Computed values

* tetragonal BaC2 (space group I4/mmm): r2SCAN theoretical density 3.86 g cm⁻³, formation energy with respect to competing phases 51 meV/atom, crystal binding energy relative to isolated atoms 5.84 eV/atom [experimental value: density = 3.9 g/cm³ (X-ray density)]